Within HSE06, cubic Li₃La₃Sb₄ (I4̄3d) is found to have a computed energy band gap of 0.6 eV. alpha-YSF was studied in DD-r²SCANH with spin-orbit coupling, where its computed energy band gap equals 2.8 eV. Within r2SCAN, BaTi12Tc10Bi2 (P4/mmm) is found to have a computed energy band gap of 0.0 eV. rhombohedral ordered Sn₀.₁₂₅Ge₀.₈₇₅Te (R3m) was studied in G0W0 with spin-orbit coupling, where its computed energy band gap equals 0.6 eV. Within DD-r²SCANH with spin-orbit coupling, Ba4Sr4Ca4H5F19 (P-42m) is found to have a computed energy band gap of 6.8 eV. Within HSE06, monoclinic Bi₃SbTeSe₃S₄ (Cm) is found to have a computed energy band gap of 1.1 eV. Within HSE06, monoclinic Tm₂YSiO₅N (Cc) (remark: 4f levels left out) is found to have a computed energy band gap of 5.6 eV. monoclinic Bi₂GaTiVO₉ (Cm) was studied in HSE06, where its computed energy band gap equals 2.8 eV. Within HSE06, Zn6In5GaAs6Te6 (Pmm2) is found to have a computed energy band gap of 1.2 eV. YWN3 (Pnma) was studied in HSE06, where its computed energy band gap equals 3.1 eV. rhombohedral TlCaSn₂(SO₄)₆ (R3) was studied in r²SCANh, where its computed energy band gap equals 2.7 eV. Within r²SCAN+U+rVV10, GeMoO2(PO4) (P21/c) is found to have a computed energy band gap of 3.6 eV. Within HSE06, orthorhombic CsSH (Pnna) is found to have a computed energy band gap of 4.6 eV. triclinic LiAcMo₆Se₆S₂ (P1̄) was studied in HSE06, where its computed energy band gap equals 1.6 eV. tetragonal Li₂CaGeO₄ (I4̄2m) was studied in HSE06, where its computed energy band gap equals 6.2 eV. Mn5Co2Rh2Au4Si (Cmmm) was studied in r2SCAN, where its computed energy band gap equals 0.0 eV. Within HSE06, orthorhombic Cs₂PdS (Cmcm) is found to have a computed energy band gap of 1.3 eV. Within HSE06, tetragonal K₂PdSnS₄ (I4/mcm) is found to have a computed energy band gap of 2.5 eV. Ta2O5 (C2/m) was studied in HSE06, where its computed energy band gap equals 3.8 eV. In experiments on Ta2O5 (phase not stated), the band gap is 4.2 eV (300 K). hexagonal SrAs₂O₆ (P6₃/mcm) was studied in HSE06, where its computed energy band gap equals 5.6 eV. cubic Ba₂₃AgW₇TcO₄₈ (F4̄3m) was studied in r²SCANh, where its computed energy band gap equals 1.7 eV. Within HSE06, orthorhombic Al₁₈AsN₁₇ (Pmc2₁) is found to have a computed energy band gap of 3.3 eV. triclinic Zn₁₆Ge₁₆AsN₃₁ (P1) was studied in HSE06, where its computed energy band gap equals 2.5 eV. tetragonal Zr₂Ge (I4/mcm) was studied in r2SCAN, where its computed energy band gap equals 0.0 eV.